DFT results

clean W(110) surface, bis(cyclopentadienyl)dimethylhafnium adsorbed on a full inhibitor layer of butylphosphonic acid (bound by BuPO3H2 → PC4H10O3* + ½ H2; 5.4 per nm²), simulation cell cross-section 1.48 nm²; r2SCAN+rVV10; closest-contact distance r_min from adsorbate H to inhibitor H 2.22 Å; precursor Hf height above the top non-hydrogen atom of the undisturbed layer 3.1 Å; net Bader charge on the adsorbed molecule 0.00 e
5-layer WS2 slab with the stacking sequence AbA-CaC-AcA-CbC-BcB, stacking sequence read from the bottom up, capital letters denote anions; optB86b-vdW (remark: not checked against measurements); V_2 − V_1 (mean electrostatic potential at each layer's atoms, layers numbered from the bottom) 63.7 mV; V_3 − V_2 (mean electrostatic potential at each layer's atoms, layers numbered from the bottom) 0.1 mV; V_4 − V_3 (mean electrostatic potential at each layer's atoms, layers numbered from the bottom) -57.2 mV; V_5 − V_4 (mean electrostatic potential at each layer's atoms, layers numbered from the bottom) -7.9 mV
Si vacancy on Rh-terminated Pnma Rh2Si(100), unreconstructed, termination with the lowest surface energy; r²SCAN (remark: not checked against measurements); Vineyard frequency prefactor, [010] crossing hop 140 THz; unstable-mode frequency at the saddle point, across [010] (magnitude) 1.7 THz
gas-phase dissociative ionization e⁻ + SiMe(OSiH3) → Si(OSiH3)⁺ + CH3 + 2 e⁻; CCSD(T)//ωB97X-D3(BJ) (remark: not checked against measurements); thermodynamic threshold energy at 0 K 9.38 eV